DFT results

Formula  System  Method  Ionization energy [eV]
Na2HgO2  (110)-oriented film, film thickness ~7 Å  PBE  4.8